1. α-quartz SiO2(0001) with a geminal silanol density of 9.7 nm⁻², after 9.7 nm⁻² of surface OH was swapped for Cl, reaction OH(surface) + HCl(g) → Cl(surface) + H2O(g), surface unit cell of 1.44 nm²: r²SCAN+rVV10 (remark: not checked against measurements; a rebuilt layer, which a real surface needn't reach) mean reaction energy (from zero up to this coverage) 0.48 eV, mean reaction energy (from 6.3 per nm² up to this coverage) 0.52 eV
2. perovskite-type BaTiO3 in which yttrium replaces 1 of the barium atoms and aluminum replaces 1 of the titanium atoms in 8 formula units, single quasirandom supercell with Cm symmetry at zero stress: DFT-LDA (remark: not checked against measurements) computed band gap 1.99 eV
3. amorphous indium gallium zinc oxide with an atomic ratio of In:Ga:Zn = 1:2:1, O atom (neighbours Ga at 2.00 Å (which has 6 O), Zn at 2.02 Å (4 O), In at 2.19 Å (6 O), In at 2.19 Å (5 O)), melt-quench model no. 8, without defects, 1 eV smearing, energy calibration from the experimental ZnO peak position: LAK with a full core hole on r²SCAN geometries (remark: such values missed their lab check; a learned potential made the glass) onset of the O K-edge absorption (where the cross-section reaches 0.25 Mb) 532.11 eV, centroid of the O K-edge absorption (over 528 to 548 eV) 538.34 eV, peak energy of the O K-edge absorption (1st of 3 peaks) 534.5 eV, peak energy of the O K-edge absorption (2nd of 3 peaks) 538.1 eV, peak energy of the O K-edge absorption (3rd of 3 peaks) 540.0 eV
4. bare α-Al2O3(0001), W atom (in Cl2OW; bonded to O and 2 Cl, and to 2 O of the surface) of reacted WOCl4 (split into Cl2OW (on Al and O) and 2 × Cl (on Al)), coverage 0.73 per nm²: r²SCAN ΔSCF on r²SCAN+rVV10 geometries (remark: its lab check passed, but had no case like this; its calibration, in a metal, may not carry over; other products may be lower; less sure, as electrons probably drifted into a level that the hole pulls down; less sure for a transition metal in a compound) core-level W 4f7/2 binding energy (from the vacuum level of the adsorbate-free surface, calibrated to one measured line) 40.74 eV
5. TiSi2 [Fddd, orthorhombic], randomly placed Nb atoms on Ti sites, mean over directions with stationary atoms, defect-to-lattice-site ratio 11.9:100, or 36% of the titanium positions: PBEsol + Kubo-Greenwood (remark: the extrapolation to zero broadening is over 20% unsure) residual resistivity 20.6 μΩ cm, residual resistivity per defect concentration 1.7 μΩ cm per % of sites
6. the reaction AlH(CH3)2F* → Al(CH3)2F* + H* on Al/Ru-terminated RuAl(110): harmonic transition-state theory on r²SCAN+rVV10//rev-vdW-DF2 (remark: the same calculation in rev-vdW-DF2 missed its lab check on barriers; the saddle has no imaginary mode on a rigid slab; the saddle is mainly another motion than the bond's breaking; the slab's lower magnetic state isn't used) log10 of the forward rate constant in s⁻¹ (200 °C) 12.3, log10 of the forward rate constant in s⁻¹ (300 °C) 12.3, log10 of the forward rate constant in s⁻¹ (400 °C) 12.3, log10 of the backward rate constant in s⁻¹ (300 °C, per site at unit coverages) 6.3
7. Cl loss from MoO2Cl2* to give MoO2Cl* and Cl* on the Si-terminated (110) facet of Mo3Si already carrying 17.7 Mo adatoms per nm², 1.35 nm² surface supercell: optB88-vdW//rev-vdW-DF2 (remark: the same calculation in rev-vdW-DF2 missed its lab check on clean surfaces' barriers) energy of the transition state relative to the gas-phase reactant -7.27 eV
8. a-In-Ga-O (cation ratio In:Ga = 2:1), O atom (bonded to 3 In and 1 Ga; 3.88 Å from the defect) at an O vacancy with one H 4.3 Å away (charge -1; as H on metal; the missing O was bonded to 2 In and 1 Ga; the metals nearest to the vacant site are In at 1.8 Å, In at 2.0 Å, In at 2.2 Å, In at 2.3 Å and In at 3.8 Å): HSE06 on r²SCAN geometries (remark: such values missed their lab check; a learned potential made the glass; it may ionize in a larger cell; metals trap two of the electrons, and in HSE06 such forms are almost never as stable as charge +1) quadrupole coupling C_Q of ¹⁷O 2.19 MHz
9. the gas-phase ion-pair formation e⁻ + Ge(hmds)2 → Ge(hmds)⁺ + hmds⁻ + e⁻, hmds: bis(trimethylsilyl)amido: ωB97M-V//ωB97X-D3(BJ) (remark: not checked against measurements) thermochemical threshold energy at 0 K 6.63 eV
10. the aqueous cleavage of the Si-N bond of SiF3-NHSiH3 (a cluster model of silicon nitride) by HF2⁻, 1 further explicit water, etchant at 1 mol/L, associative path: r²SCAN-D4/SMD//B3LYP-D4 (remark: this method missed its lab check; with so few waters the separated reactants lie too high, so the etchant seems too reactive) Gibbs energy of the reactant complex relative to the separated reactants (25 °C) 16.2 kJ/mol, Gibbs energy of the first intermediate relative to the separated reactants (adduct, 25 °C) -27.7 kJ/mol, Gibbs energy of the second transition state relative to the separated reactants (Si-O forms and 2 H transfers, 25 °C) 0.6 kJ/mol, Gibbs energy of the second intermediate relative to the separated reactants (adduct, 25 °C) -55.6 kJ/mol, Gibbs energy of the third transition state relative to the separated reactants (Si-N breaks, 25 °C) -30.8 kJ/mol, Gibbs energy of the product complex relative to the separated reactants (25 °C) -70.2 kJ/mol
11. single Nb atom on suspended single-layer GaSe with one V_Se in the top face, adsorption from the upper side, relaxed: r²SCAN+rVV10 (remark: this method missed its lab check) height above the sheet's mid-plane 2.81 Å
12. first transition state (TS1) along the pathway by which HCl breaks the Sc–N bond of ScF2(H2O)-NHSc(OH)2(H2O) (a cluster representing ScN) in water, 3 further explicit waters, etchant at 1 mol/L, its parts already together, a path on which the metal first binds the new group; at this point: Sc-Cl forms: B3LYP-D4/C-PCM Sc-N distance (bond to the leaving group) 2.194 Å, magnitude of the imaginary frequency 77 cm-1, Sc-Cl distance (forming bond) 3.193 Å, angle between the forming bond and the bond to the leaving group 78 degrees
13. reaction N2H4* → 2 NH2* on Ru(10-15) precovered with 1.8 PhEt per nm², 1.69 nm² cell, PhEt: ethylbenzene: rev-vdW-DF2 (remark: this method missed its lab check on clean surfaces' barriers; the clean surface's cell may differ in width) energy of the transition state less that on the clean surface, both relative to the gas 0.66 eV
14. Rh(C2H4)2Cp adsorbed on Rh(211) precovered with 7.9 NH per nm², 1.78 nm² surface supercell: rev-vdW-DF2 longest Rh-C bond length within the adsorbate 2.28 Å, longest C-C bond length within the adsorbate 1.44 Å
15. rutile SnO2 [P42/mnm, tetragonal], Al(Sn)-N(O), charge -1, spin 1/2, about C2v symmetry, nucleus: O with 3 Sn at 2.04 to 2.09 Å, 2.74 Å from the atom with the most spin: PBEsol on HSE06 geometries isotropic ¹⁷O hyperfine coupling a 7.64 MHz, axial ¹⁷O hyperfine coupling b (A∥ = a + 2b) -1.65 MHz, quadrupole coupling eQVzz/h of ¹⁷O 6.02 MHz, net spin on the atom (in its Voronoi cell) 0.002 electrons
16. wurtzite GaN [P63mc, hexagonal], point defect Mo(i), charge +2, spin 1, about Cs symmetry, nucleus: Ga with 4 N at 1.91 to 1.99 Å, 3.87 Å from the atom with the most spin, mean of 2 alike: r²SCAN on HSE06 geometries (remark: the isotropic part lacks core polarization; in a test radical the isotropic part was over 25% off the all-electron value) isotropic ⁶⁹Ga hyperfine coupling a 8.20 MHz, axial ⁶⁹Ga hyperfine coupling b (A∥ = a + 2b) 0.62 MHz